Relaxed structures from a DFT study of N on P's site next to Si on Ga's site in GaP (F-43m)

They can include metastable forms, forms that only their symmetry keeps from distorting, and reference structures, such as a clean host or a free molecule. Many lattices were held, and may come from another functional. Learned potentials proposed many of the starting structures, and made any amorphous part.

A supercell with the defect (31 Ga, 1 N, 31 P and 1 Si atoms, charge -1), relaxed in r2SCAN:
64
Lattice="0 0 10.9039 0 10.9039 0 -10.9039 0 0" pbc="T T T"
Ga -10.809 5.486 0.038
Ga -8.212 8.085 0.038
Ga -2.473 8.255 0.028
Ga -0.078 10.651 0.029
Ga -2.698 2.662 0.053
Ga -5.387 10.877 0.053
N -1.035 9.212 0.957
P -9.637 1.304 1.326
P -6.76 4.034 1.346
P -4.03 6.911 1.326
P -1.353 4.113 1.352
P -6.838 9.532 1.352
P -3.934 1.21 1.472
P -9.601 6.875 1.455
Ga -8.182 5.456 2.618
Ga -8.235 0.001 2.69
Ga -5.382 2.658 2.712
Ga -0.022 2.735 2.721
Ga -2.727 5.51 2.69
Ga -5.461 8.2 2.721
Si -0.853 9.031 2.665
Ga -2.58 10.758 3.043
P -1.393 7.031 3.932
P -9.756 9.57 3.932
P -9.537 4.112 4.042
P -6.838 6.811 4.042
P -6.854 1.364 4.068
P -4.089 4.129 4.068
P -1.361 1.475 4.203
P -4.201 9.538 4.203
Ga -0.015 5.551 5.325
Ga -8.277 8.192 5.326
Ga -8.202 2.749 5.434
Ga -5.477 5.475 5.435
Ga -10.898 0.049 5.478
Ga -5.539 0.033 5.497
Ga -2.761 2.811 5.497
Ga -2.776 8.172 5.479
P -9.508 1.364 6.843
P -4.115 1.387 6.822
P -6.81 4.083 6.802
P -1.342 4.152 6.796
P -9.548 6.821 6.76
P -4.091 6.781 6.843
P -6.878 9.519 6.798
P -1.375 9.553 6.811
Ga -8.179 5.454 8.148
Ga -10.897 8.171 8.148
Ga -2.743 0.017 8.176
Ga -10.902 2.721 8.185
Ga -5.462 2.735 8.209
Ga -2.705 5.441 8.212
Ga -5.445 8.176 8.185
Ga -8.167 10.884 8.212
P -9.524 4.079 9.529
P -6.805 6.799 9.529
P -1.306 6.784 9.529
P -9.51 9.485 9.529
P -6.778 1.325 9.576
P -1.343 1.302 9.574
P -4.051 4.052 9.576
P -4.026 9.522 9.575
Ga -8.192 2.687 10.894
Ga -5.412 5.466 10.893

A supercell with the defect (31 Ga, 1 N, 31 P and 1 Si atoms, charge -1), relaxed in HSE06:
64
Lattice="0 0 10.9039 0 10.9039 0 -10.9039 0 0" pbc="T T T"
Ga -10.81 5.488 0.041
Ga -8.215 8.083 0.042
Ga -2.463 8.261 0.036
Ga -0.082 10.641 0.036
Ga -2.698 2.659 0.053
Ga -5.386 10.877 0.053
N -1.035 9.213 0.964
P -9.64 1.303 1.323
P -6.762 4.035 1.346
P -1.354 4.113 1.35
P -4.028 6.914 1.322
P -6.839 9.532 1.35
P -3.935 1.208 1.474
P -9.61 6.883 1.464
Ga -8.185 5.459 2.617
Ga -8.238 0.001 2.688
Ga -5.384 2.657 2.712
Ga -0.02 2.734 2.718
Ga -2.726 5.512 2.687
Ga -5.46 8.199 2.718
Si -0.849 9.027 2.668
Ga -2.58 10.758 3.052
P -1.386 7.035 3.925
P -9.761 9.564 3.925
P -9.535 4.11 4.041
P -6.836 6.809 4.041
P -6.856 1.363 4.068
P -4.089 4.13 4.067
P -1.359 1.478 4.203
P -4.203 9.536 4.203
Ga -0.01 5.551 5.322
Ga -8.277 8.189 5.322
Ga -8.2 2.748 5.436
Ga -5.474 5.474 5.435
Ga -10.898 0.046 5.473
Ga -5.539 0.032 5.498
Ga -2.759 2.814 5.497
Ga -2.772 8.171 5.473
P -9.511 1.366 6.841
P -4.113 1.388 6.821
P -6.809 4.084 6.803
P -1.341 4.158 6.795
P -9.547 6.822 6.76
P -4.092 6.785 6.841
P -6.883 9.519 6.796
P -1.376 9.553 6.808
Ga -10.897 8.172 8.147
Ga -2.741 0.015 8.176
Ga -5.46 2.734 8.208
Ga -0.001 2.721 8.185
Ga -2.708 5.444 8.212
Ga -8.178 5.453 8.151
Ga -5.447 8.179 8.186
Ga -8.17 10.886 8.211
P -9.526 4.08 9.53
P -6.806 6.8 9.531
P -1.306 6.786 9.529
P -9.51 9.484 9.529
P -6.778 1.326 9.576
P -1.342 1.298 9.576
P -4.052 4.052 9.576
P -4.024 9.52 9.576
Ga -8.192 2.686 10.894
Ga -5.412 5.466 10.895

A supercell with the defect (31 Ga, 1 N, 31 P and 1 Si atoms, charge -1), relaxed in PBEsol:
64
Lattice="0 0 10.9039 0 10.9039 0 -10.9039 0 0" pbc="T T T"
Ga -10.811 5.493 0.046
Ga -8.219 8.085 0.046
Ga -2.472 8.259 0.028
Ga -0.081 10.65 0.028
Ga -2.702 2.661 0.053
Ga -5.388 10.88 0.053
N -1.036 9.213 0.951
P -9.639 1.303 1.323
P -6.766 4.04 1.347
P -1.354 4.113 1.349
P -4.029 6.913 1.323
P -6.839 9.532 1.35
P -3.935 1.209 1.475
P -9.63 6.904 1.48
Ga -8.191 5.465 2.617
Ga -8.234 0.002 2.689
Ga -5.386 2.66 2.712
Ga -0.02 2.735 2.719
Ga -2.728 5.508 2.689
Ga -5.461 8.198 2.719
Si -0.836 9.015 2.669
Ga -2.572 10.75 3.029
P -1.386 7.025 3.93
P -9.75 9.564 3.931
P -9.534 4.11 4.041
P -6.836 6.808 4.041
P -6.853 1.363 4.068
P -4.089 4.127 4.067
P -1.358 1.469 4.196
P -4.195 9.536 4.195
Ga -0.012 5.546 5.326
Ga -8.271 8.19 5.327
Ga -8.2 2.748 5.436
Ga -5.474 5.474 5.435
Ga -10.896 0.045 5.473
Ga -5.533 0.031 5.494
Ga -2.757 2.807 5.493
Ga -2.771 8.169 5.473
P -9.51 1.366 6.843
P -4.112 1.386 6.82
P -6.809 4.083 6.803
P -1.342 4.152 6.795
P -9.546 6.821 6.762
P -4.092 6.783 6.843
P -6.877 9.52 6.797
P -1.375 9.553 6.808
Ga -10.898 8.172 8.147
Ga -2.742 0.016 8.176
Ga -5.46 2.734 8.207
Ga 0 2.724 8.187
Ga -2.708 5.441 8.211
Ga -8.179 5.454 8.151
Ga -5.449 8.177 8.187
Ga -8.167 10.886 8.211
P -9.526 4.085 9.535
P -6.81 6.801 9.535
P -1.307 6.784 9.529
P -9.51 9.485 9.53
P -6.779 1.327 9.576
P -1.343 1.302 9.576
P -4.053 4.052 9.576
P -4.028 9.521 9.576
Ga -8.193 2.688 10.894
Ga -5.414 5.467 10.894

A supercell with the defect (31 Ga, 1 N, 31 P and 1 Si atoms, charge -1), relaxed in RPBE:
64
Lattice="0 0 10.9039 0 10.9039 0 -10.9039 0 0" pbc="T T T"
Ga -2.483 8.256 0.028
Ga -0.078 10.661 0.028
Ga -2.704 2.658 0.056
Ga -10.814 5.504 0.051
Ga -8.23 8.087 0.052
Ga -5.384 10.882 0.056
N -1.031 9.209 0.961
P -9.637 1.306 1.321
P -6.766 4.04 1.348
P -1.354 4.113 1.348
P -4.032 6.911 1.322
P -6.839 9.532 1.348
P -3.924 1.198 1.481
P -9.649 6.923 1.497
Ga -8.197 5.471 2.612
Ga -8.234 0 2.687
Ga -5.38 2.654 2.71
Ga -0.019 2.736 2.717
Ga -2.726 5.508 2.687
Ga -5.462 8.197 2.718
Si -0.811 8.989 2.676
Ga -2.547 10.726 3.022
P -1.376 7.023 3.928
P -9.749 9.554 3.928
P -9.531 4.11 4.039
P -6.836 6.806 4.04
P -6.855 1.363 4.066
P -4.089 4.129 4.066
P -1.358 1.47 4.191
P -4.195 9.536 4.191
Ga -0.011 5.546 5.322
Ga -8.271 8.189 5.323
Ga -8.2 2.749 5.436
Ga -5.475 5.474 5.436
Ga -10.894 0.045 5.469
Ga -5.533 0.031 5.491
Ga -2.758 2.808 5.491
Ga -2.771 8.167 5.47
P -9.51 1.368 6.844
P -4.112 1.386 6.819
P -6.809 4.083 6.805
P -1.34 4.154 6.792
P -9.547 6.821 6.761
P -4.094 6.784 6.845
P -6.88 9.518 6.793
P -1.375 9.553 6.804
Ga -10.9 8.174 8.146
Ga -2.741 0.016 8.173
Ga -5.461 2.734 8.208
Ga -0.002 2.729 8.188
Ga -2.71 5.439 8.21
Ga -8.181 5.455 8.152
Ga -5.455 8.18 8.188
Ga -8.166 10.888 8.21
P -9.528 4.091 9.54
P -6.817 6.802 9.54
P -1.311 6.784 9.527
P -9.51 9.489 9.528
P -6.777 1.327 9.578
P -1.343 1.304 9.574
P -4.053 4.05 9.578
P -4.03 9.521 9.574
Ga -8.192 2.69 10.895
Ga -5.416 5.466 10.895
